{"formula": "Nb2CSb", "sg": "R-3m", "xc": "DFT (PBEsol)", "remark": "without LO-TO splitting", "highest-frequency Γ mode without LO–TO splitting [1/cm]": 651}
{"formula": "LaYAl2O6", "sg": "Imm2", "xc": "vdW-DF-cx", "remark": "doubtful", "reciprocal of the direction-averaged inverse hole effective mass [m0]": 1.032}
{"formula": "Sc5Bi4Se", "sg": "I4/mmm", "xc": "r2SCAN+SOC", "remark": "doubtful: it includes the strain energy of another functional's geometry", "formation enthalpy [eV/atom]": -1.01}
{"formula": "ramsdellite-type TiO2", "xc": "HSE06 hybrid DFT", "optical absorption threshold at 10 per micron [eV]": 4.584, "reflectance at 589 nm [%]": 14.85, "refractive index n (λ = 589 nm)": 2.254, "Im(ñ) at 589 nm": 0.000, "refractive index n (λ = 193 nm)": 2.410, "Im(ñ) at 193 nm": 1.406, "expt.": "TiO2 (phase not stated): refractive index = 2.5 (powder)"}